Q: What does DFT (r2SCAN) give for CoInRhSc (F4̄3m, no. 216)?
A: The maximum spin moment within an atomic sphere is 1.37 μB.